First-principles data

bare Ru(0001), reaction [C6H6N]* + Ru(PhEt)(Et-chd) → [C6H6N]Ru(PhEt)* + Et-chd (Ru(PhEt)(Et-chd) = (1-ethyl-1,4-cyclohexadiene)(ethylbenzene)ruthenium) at a full inhibitor layer of aniline (bound by aniline → C6H6N* + ½ H2; 1.9 per nm²), less one molecule per cell,, 1.57 nm² cell, gas at 10 Pa / transition-state theory on r²SCAN+rVV10 (remark: not checked against measurements; a spectator ligand has slipped on or left its metal; from a constrained structure, not a true saddle; with estimated vibrations) / log10 of the net rate per site in s⁻¹ at 150 °C, ignoring competing reactions: -29.5 / log10 of the net rate per site in s⁻¹ at 250 °C, ignoring competing reactions: -21.4 / log10 of the net rate per site in s⁻¹ at 350 °C, ignoring competing reactions: -15.9
a-Si₃N₄ with 4.3 NH₂/nm² and 4.3 NH/nm², reaction N-H* + Ru(EtCp)2 → N-Ru(EtCp)* + EtCpH (Ru(EtCp)2 = bis(ethylcyclopentadienyl)ruthenium) at a full inhibitor layer of acetic acid (bound by AcOH + NH2* → C2H3O2* + NH3; 4.3 per nm²), less one molecule per cell,, lateral cell area 1.16 nm², under 10 Pa of gas / transition-state theory on r²SCAN+rVV10 (remark: not checked against measurements; a spectator ligand has slipped on or left its metal; an unconfirmed saddle; its edge-sharing tetrahedra may be unusually reactive; one patch of a glass that a learned potential made; the slab has a lower form; with estimated vibrations) / Arrhenius activation energy at 250 °C, relative to the adsorbed state: 3.05 eV / lg(A/s⁻¹) for the forward reaction of the adsorbed reactant, T = 250 °C: 12.9 / log k (base 10, k in s⁻¹) for the surface reaction from the adsorbed state at 250 °C: -16.5 / log10 kr (reverse reaction, kr in s⁻¹) at 250 °C: 5.3 / log10 of the reaction probability at 250 °C: -26.4
[ReO₂F₃(H₂O)](aq), octahedral structure, 2S + 1 = 1 / ωB97M-V/SMD//B3LYP-D4 with 12 explicit outer waters / total IAO charge of the explicit outer hydration shell: 0.23 e
amorphous InGaZnO4 of low density (5.24 g/cm³), Ga atom (neighbours O at 1.84, 1.87, 1.88 and 1.94 Å; nearest metal Zn at 3.05 Å; 3.89 Å from the defect) at an O vacancy (charge +1; the missing O was bonded to 2 Ga and 1 Zn; nearest metals Ga at 1.8 Å, Ga at 1.8 Å, Zn at 2.1 Å, Zn at 2.9 Å and Zn at 3.6 Å) / LAK on r²SCAN geometries (remark: not checked against measurements; a learned potential made the glass; the structure isn't a minimum in HSE06; the isotropic part lacks core polarization; this form is never the stable one in HSE06) / isotropic ⁶⁹Ga hyperfine interaction A_iso: 81.4 MHz / ⁶⁹Ga principal HFCC (smallest in magnitude): 77.8 MHz / principal value of A(⁶⁹Ga) with the second-largest magnitude: 78.1 MHz / ⁶⁹Ga hyperfine coupling Azz (largest-magnitude principal value): 88.2 MHz
monoclinic HfO₂, V_{O}-Y_{Hf} pair, charge 0, spin 1/2, on the O site with 3 Hf at a mean 2.08 Å, about C1 symmetry, nucleus: Hf with 6 O at 2.03 to 2.22 Å, with the most spin / PBEsol on HSE06 geometries (remark: hardly checked against measurements for such a metal; the orbital term is left out, and may be large; the isotropic part lacks core polarization) / A_iso(¹⁷⁷Hf): 178 MHz / ¹⁷⁷Hf anisotropic hyperfine parameter b (A∥ = a + 2b): 14.2 MHz
the gas-phase dissociative electron attachment e⁻ + TaCl3(OMe) → TaCl3⁻ + OCH3 / B2GP-PLYP-D3(BJ)//ωB97X-D3(BJ) (remark: not checked against measurements; a ground state's spin is unsure) / thermochemical reaction threshold ΔE(0 K): 3.39 eV
neutral Hg atom interacting with a neutral Pb atom in vacuum, lowest-energy state found, with respect to the isolated atoms / scalar-relativistic CCSD(T) (remark: not checked against measurements) / pair potential V(r) at r = 0.9 Å: 661.6 eV / pair potential V(r) at r = 1 Å: 418.6 eV / pair potential V(r) at r = 1.1 Å: 270.9 eV
Cr on the Al site at the 180° domain boundary on the (11-20) plane in wurtzite AlN, armchair inversion domain boundary, supercell charge 0, wall cross-section 107 Å² per defect, wall advancing without bending / r²SCAN+rVV10 (remark: not checked against measurements) / domain-wall step barrier through the defect, easier direction: 1.845 eV / barrier to the wall stepping through the defect in the less favourable direction: 1.845 eV / maximum cumulative energy rise as the domain wall passes the defect, easier direction: 2.271 eV / maximum cumulative energy rise as the domain wall passes the defect, harder direction: 2.302 eV / pristine-wall migration barrier for the same area of wall: 2.042 eV
monoclinic ZrO₂(-111) hydroxylated to 4.5 bridged OH groups/nm², N atom (in C7H12HfNO; bonded to 2 C and Hf, and to Zr of the surface) of the adsorbed product of the step O-Hf(C5H5)(NMe2)2* + H2O → O-Hf(C5H5)(NMe2)(OH)* + HNMe2 (earlier: HfCp(NMe2)3 binds at O-H and loses NMe2 as HNMe2), at a coverage of 0.75/nm² / HSE06 ΔSCF on r²SCAN+rVV10 geometries (remark: its lab check passed, but had no case like this; the product may have lower forms) / binding energy Eb of the nitrogen 1s level with respect to the vacuum level of the surface without adsorbates (calibrated to one measured line): 402.98 eV
Si DB (back bonds: 2 Ge, 1 Si) near the HfO₂/SiO₂/Si₀.₇₅Ge₀.₂₅(001) interface (Si₀.₇₅Ge₀.₂₅ pseudomorphic to Si), 0.6 Å into the Si0.75Ge0.25 from interface 4, the lower (001) face of Si0.75Ge0.25 against SiO2, total charge 0, reaction: Si-H → bare Si + H on a nearby anion / HSE06 + transition-state theory with a kT/h prefactor (remark: one path at one site in one model; the products have a lower arrangement; this method missed its lab check) / log10(k_rev/s⁻¹) with zero-point energy correction at 125 °C: 8.3 / log10(k_rev/s⁻¹) with zero-point energy correction at 400 °C: 10.4
monoclinic ZrO₂ (space group P21/c) with 12.5% Ce on the cation sublattice, the dopants stacked plane by plane in adjacent cation planes perpendicular to the c axis of the polar phase, fully relaxed Zr₂₈Ce₄O₆₄ supercell / DFT-LDA (remark: not checked against measurements) / E − E_Pca2_1: -9.9 meV per formula unit
gaseous Ga(GeH3)Cl2, name: dichloro(germyl)gallium / ωB97M-V//ωB97X-D3(BJ) / excess-electron orbital RMS radius (optimised anion): 2.2 Å
the reaction NH2NH* → NHNH* + H* on Ni(111) / optB88-vdW//rev-vdW-DF2 (remark: the same calculation in rev-vdW-DF2 missed its lab check) / reaction barrier measured from the adsorbed reactant: 1.32 eV
Sr-Al-Sn compound Sr₃Al₂Sn₂ (No. 71), r2SCAN-relaxed structure, a < b < c / LAK + Boltzmann transport with a constant relaxation time (remark: the same calculation in r2SCAN missed its lab check on Hall coefficients for a constant mean free path; a component's sign depends on the scattering that is assumed; so anisotropic that a polycrystal's value can lie far from the mean) / ordinary low-field Hall coefficient RH for B ∥ a at 295 K (negative for electrons): 5.52 ×10⁻¹⁰ m³/C / ordinary RH at 295 K (H ∥ b, low-field limit, negative if electron-like): 2.59 ×10⁻¹⁰ m³/C / ordinary Hall coefficient R0 in the low-field limit (T = 295 K, H ∥ c, negative for electrons): 6.08 ×10⁻¹⁰ m³/C / ordinary Hall effect (OHE) coefficient averaged over orientations at 295 K (weak field, negative for electrons): 4.73 ×10⁻¹⁰ m³/C
tetragonal (P42/nmc) HfO2 with Y on 6.25% of the cation sites and compensating vacancies on 1.56% of the O sites, stress-free, one quasi-random Hf30Y2O63 cell / r²SCAN+rVV10 / effective number of nearest neighbors of Y: 7.7 / average bond distance of Y to its bonded neighbors: 2.312 Å / effective number of nearest neighbors of Hf: 6.7 / average bond distance of Hf to its bonded neighbors: 2.142 Å / effective number of nearest neighbors of O: 3.4 / average bond distance of O to its bonded neighbors: 2.151 Å
amorphous Ga-Zn oxide (Ga:Zn = 5:1), O atom (bonded to 2 Ga and 1 Zn; to 1 Ga and 2 Zn without the defect; 2.45 Å from the defect) at interstitial H (charge -1; as H on metal; nearest metals Zn at 1.7 Å, Ga at 1.7 Å, Zn at 3.1 Å, Ga at 3.2 Å and Zn at 3.2 Å) / DFT (r2SCAN) (remark: such values missed their lab check; a learned potential made the glass; usually not the lowest form at this charge; includes a lasting rearrangement of the glass) / C_Q(¹⁷O): 4.75 MHz / asymmetry parameter η of the electric field gradient tensor: 0.77